Simulation summary

r²SCAN+rVV10 gives the etch step *RuCl2 + *Cl → RuCl3(g) (the Ru is an adatom, and takes Cl from the terrace) on Ru(0001) bearing 6.0 terrace Cl per nm² (1.01 nm² surface cell) a Bader charge of the reacting Cl atom at the transition state of -0.47 e.